* ordered Hf0.5Zr0.5O2 (Pc), Sc_Hf-Ti_Hf associate, -1 charge state, polar o-phase, Hf and Zr ordered on alternate (001) planes: r²SCAN (remark: such values missed their lab check) initial-state O 1s binding-energy shift from the perfect crystal (one atom 4.0 Å from the defect's centre, the lower in value of 2 sorts there) -0.32 eV, initial-state O 1s binding-energy shift from the perfect crystal (one atom 4.0 Å from the defect's centre, the higher in value of 2 sorts there) -0.21 eV